W2Mo8Cr (C2/m) | r2SCAN | sizes of spin moments (with spin-orbit coupling, Cr): 1.13 μB